Simulation summary

## ordered Sc0.8Al0.2N (Immm, #71), biaxially strained by +1.5% in the (001) plane
DFT-r2SCAN results
calculated band gap: 0.6 eV